Calculated properties

1. perovskite cell of 8 SrZrO3 units with 1 of its zirconium atoms replaced by carbon, relaxed to zero stress, space group P1, pseudocubic lattice a ≤ b ≤ c: r2SCAN+rVV10 (remark: not checked against measurements; includes local shifts around the defects) average polar displacement of Zr along a 0.038 Å, polar displacement parallel to b averaged over zirconium sites 0.030 Å, average c-axis polar displacement of zirconium atoms 0.056 Å, ionic contribution to the polarization based on formal charges 24.0 μC/cm²